Simulation summary

otherwise bare InAs(110), reaction C2H5* → C2H5(g) (desorption of a radical) at a surface In atom, a neighbouring As bears nothing, 1.57 nm² cell; RPBE//r2SCAN+rVV10 (remark: not checked against measurements); desorption energy: 0.49 eV